GeTaSe4 (space group Pnnm) | r²SCAN+rVV10 | volume 26.1 Å³/atom
Li5NbO4 (space group Pmmn) | r²SCAN | volume 10.6 Å³/atom